[DD-r2SCANH with spin-orbit coupling] ordered In0.75Ga0.25S [Cm, monoclinic]: Eg^dir − Eg (DD-r2SCANH) = 0.00 eV
[DFT-PBE] La2O2(TeO3) [P-1, triclinic]: calculated density = 6.14 g/cm³, ΔE vs. competing phases = 24 meV atom⁻¹, cohesion energy = 5.89 eV per atom
[r2SCAN+rVV10] antifluorite Li2Te [Fm-3m]: ΔEf = -1.18 eV per atom; vs experiment: formation enthalpy -85 kcal/mol (298 K)
[r2SCANh] FeO [C2/m, monoclinic]: ΔEf = -1.44 eV per atom; vs experiment: FeO (wüstite, Fm-3m): formation enthalpy -272 kJ/mol (298.15 K, actual composition about Fe0.95O)
[r2SCAN+rVV10] K2SbAs3Te2 [P1]: net magnetization = 0.00 Bohr magnetons per atom
[DFT-PBE] CsSrVO4 [Cmcm, orthorhombic]: calculated band gap = 3.51 eV
[DFT-r2SCAN] YMoB4 [Cmmm]: net magnetization = 0.00 Bohr magnetons per atom
[DFT-HSE06] Rb2NaHoF6 [I4/m]: ΔEf = -3.46 eV per atom
[DFT-HSE06] LiMg4GaO6 [C2/m]: calculated band gap = 6.12 eV
[DFT-HSE06] Cu2ZnTiS4 [P-42m]: calculated band gap = 2.67 eV
[DFT-r2SCAN] KWF7 [R3]: ΔEf = -3.00 eV per atom
[DFT-r2SCAN] SrN [Fm-3m, cubic]: ΔEf = -0.23 eV per atom
[r2SCAN+U] LiCoVSiO6 [C2, monoclinic]: smaller of the donor d-orbital contribution to the VBM and the acceptor d-orbital contribution to the CBM = 67 %
[DFT-r2SCAN] LaRhZn2 [Pnma, orthorhombic]: shear modulus μ = 29 GPa, Young's modulus = 79 GPa
[DFT-r2SCAN] Li2Au3Tl2 [P6/mmm, hexagonal]: volume = 21.3 Å³/atom
[r2SCAN+U] Fe2CrF6 [P2, monoclinic]: ΔEf = -2.54 eV per atom